Computed values

| crystal | symmetry | case | experiment | theory | remark | result |
|---|---|---|---|---|---|---|
| orthorhombic ordered TiSi0.75Ge0.25 | Fmmm, No. 69 | neutral silicon-site vacancy (V_Si) (next to 2 Ge, 2 Si and 8 Ti), pure-element reservoirs, 32-atom supercell | - | PET-MAD-S 1.6 (machine-learned potential) | - | formation energy 1.5 eV |
| orthorhombic Cd3 Ir3 La1 Th2 | Amm2, No. 38 | - | - | r²SCAN | - | average DOS within approximately ±0.4 eV of the Fermi level 0.622 states/eV per atom; energy of mixing ΔE_mix (reference states: ThIrCd and LaIrCd, both in space group P-62m) -11.70 meV/atom |
| CsCl-type TlI(110) surface | - | slab thickness = 14.9 Å | bulk TlI (Cmcm): band gap = 2.79 eV | HSE06@PBE | - | theoretical minimum direct energy gap 2.554 eV |
| trigonal As2 Co1 Ni1(11-20) surface | P-3m1, No. 164 | slab thickness = 5.4 Å | - | vdW-DF-C09 | - | theoretical VBM–CBM gap 0.0 eV |
| trigonal ordered In0.5Al0.5N | P3m1, No. 156 | - | - | MACE-MPA-0 (machine-learned potential) | - | average volume per atom 13 Å³ per atom |
| monoclinic Ge2 N8 Si3 Zr1 | Pm, No. 6 | - | - | HSE06@PBE | - | theoretical VBM–CBM gap 3.9 eV |
| orthorhombic Mo2 W1(010) surface | Fmmm, No. 69 | slab thickness = 11.2 Å | - | PBEsol | doubtful: it includes the strain energy of another functional's geometry | surface energy σ 3.3 J/m² |
| cubic NaSbO3 | Fd-3m, No. 227 | neutral antimony-site vacancy (V_Sb), pure-element reservoirs, 40-atom supercell | - | PBE | doubtful | formation energy 13.0 eV |
| trigonal Al2 Cu1 | P-3m1, No. 164 | - | - | PBEsol | - | average DOS within approximately ±0.4 eV of the Fermi level 0.255 states/eV per atom |
| monoclinic Ge10 Si1 Sn1 | Pm, No. 6 | neutral germanium-site vacancy (V_Ge) (site 7 of 10), 24-site supercell | - | LDA | - | mean outward displacement of first-shell atoms from the defect site -0.509 Å; largest displacement of a host atom 1.686 Å |
| orthorhombic Cl2 Mg1 | Pmma, No. 51 | free-standing 2D crystal, 2 layers thick | - | LDA | - | valence band maximum below the vacuum level 7.9 eV |
| trigonal S2 Se3 Te1 Zn6 | P3m1, No. 156 | neutral sulfur antisite on the selenium site (S_Se) (site 1 of 3), 36-site supercell | - | vdW-DF-C09 | - | theoretical largest energy gap near the Fermi level 0.416 eV; theoretical energy gap between occupied and unoccupied states 0.416 eV |